First-principles data

[r2SCAN+rVV10] Cs3RbTaO4 (space group Ima2) (remark: the magnetic order is undecided): largest atomic magnetic moment = 0.02 μB, magnetization = 0.02 T, absolute spin polarisation at the Fermi level = 25 %
[r2SCAN+rVV10] NaTaTe2 (space group P63/mmc), (0001) facet: specific surface energy = 0.6 J/m^2
[r2SCAN] TaMnGe (space group P-62m): incompressibility = 161 GPa
[HSE06] MgAl2Te2S2 (space group R-3m): computed Eg (direct) = 3.64 eV
[r2SCAN+rVV10] AlB3O6 (aluminum metaborate) (space group P63/mmc): cell volume per atom = 11 Å³ per atom
[HSE06] HfTaC2 (space group R-3m): E_form = -0.9 eV per atom
[r2SCAN] In5Al7N7 (space group P3m1): mass per unit volume = 5.21 g/cm3, formation energy with respect to competing phases = 52 meV/atom, cohesive energy Ec = 4.87 eV per atom, N(EF) = 0.11 per eV per atom
[r2SCAN+rVV10] Al2Te2Se (space group Pm): cell volume per atom = 30 Å³ per atom
[HSE06] LiFeO2 (space group Pnma): computed Eg (direct) = 2.95 eV, mass per unit volume = 4.46 g/cm3, formation energy with respect to competing phases = 35 meV/atom [experiment: LiFeO2 (cubic, Fm-3m): density 4.368 g/cm³ (single crystal)]
[r2SCAN+rVV10] Mg3Cd3Zn2S8 (space group R3m): E_form = -1.1 eV per atom
[HSE06] BaLa2O4 (space group R3m): computed Eg (direct) = 4.54 eV, mass per unit volume = 5.58 g/cm3
[HSE06] ZrPtSn (space group F-43m): computed bandgap = 1.3 eV
[r2SCAN+rVV10] BaPtIn (space group Pnma): cell volume per atom = 26 Å³ per atom
[HSE06] BaPdSe (space group P213): computed bandgap = 1.2 eV
[r2SCAN+rVV10] Tl(SO4)F (space group C2/c): rigidity modulus = 14 GPa, Young's modulus = 36 GPa
[r2SCAN+U] double perovskite La2NiIrO6, neutral V(O), O-rich conditions: energy of formation = 4.0 eV
[r2SCAN] M'-type yttrium tantalate: static dielectric constant ε0 = 16
[the study of doping limits (r2SCAN+rVV10, against HSE06's band edges)] Na4TeO5 (space group P-1): n-type pinning energy below the CBM = -0.47 eV
[r2SCAN] SrBe2SiO5 (space group P31c): cell volume per atom = 10 Å³ per atom
[r2SCAN] InNb8O14 (space group Pbam) (remark: the magnetic order is undecided): magnetization M = 0.0 μB/atom
[r2SCAN] Nb2WRe5N12 (space group Cm): rigidity modulus = 142 GPa, Young's modulus = 358 GPa
[r2SCAN] CsHf4O7N (space group Cm): rigidity modulus = 54 GPa, Young's modulus = 144 GPa
[r2SCANh] Hf2TiO6 (space group P42/mnm): computed Eg (direct) = 4.05 eV, computed band gap in the presence of spin-orbit coupling = 4.01 eV, mass per unit volume = 7.87 g/cm3, formation energy with respect to competing phases = 51 meV/atom
[PBEsol] Hf6Hg4C5 (space group P-3m1): E_form = -0.7 eV per atom